Calculations on the process e⁻ + SnF4(C2H4) → SnF3(C2H4)⁻ + F (DEA, gas phase, product anion as loosely associated fragments) with ωB97M-V//ωB97X-D3(BJ) (remark: not checked against measurements) yield a thermochemical threshold energy at 0 K of 0.53 eV.

With HSE06-D3(BJ)//r²SCAN+rVV10, we obtain for the etch step (*O)2SiF2 + CHF3(g) → (*O)SiF3 + *OCHF2 (CHF3 breaking the Si-O back bond; once the site has reacted with 1 HF) on a-SiO2 surface with OH coverage of 4.1 nm⁻² (at the Si that starts bonded to F at 1.57, F at 1.58, O at 1.60 and O at 1.61 Å, whose 1.61 Å bond breaks, 1.45 nm² cell) (remark: not checked against measurements; one patch of a glass that a learned potential made; one site of one small amorphous model; the surface is metastable, as it has a lower form) an adsorption energy before reaction (negative if bound) of -0.33 eV, a reaction energy (from the separated reactants to the product) of -0.27 eV and a reaction energy (from the separated reactants to the product, at the best site found) of -0.48 eV.

Calculations on the cleavage of the Si-N bond in SiF3-NHSiH3 (Si3N4 cluster model) by aqueous F⁻ in the presence of NH4⁺ (3 further explicit waters, etchant at 1 mol/L, its parts already together, associative path) with ωB97M-V/C-PCM//B3LYP-D4 (remark: this method missed its lab check) yield a Gibbs energy of the fourth intermediate relative to the separated reactants (adduct, 25 °C) of -55.1 kJ/mol, a Gibbs energy of the fifth transition state relative to the separated reactants (Si-N breaks, 25 °C) of -35.1 kJ/mol and a Gibbs energy of the product complex relative to the separated reactants (25 °C) of -53.3 kJ/mol.

With HSE06 on r²SCAN geometries, we obtain for an O atom (bonded to 2 In and 2 Zn; 3.84 Å from the defect) at an O vacancy (charge 0; the missing O was bonded to 2 In, 1 Ga and 1 Zn; nearest metals Zn at 1.8 Å, Ga at 1.9 Å, In at 2.6 Å, In at 2.6 Å and Ga at 3.3 Å) in low-density amorphous InGaZnO4 (4.75 g/cm³) (remark: such values missed their lab check; a learned potential made the glass) a quadrupole coupling C_Q of ¹⁷O of 2.56 MHz.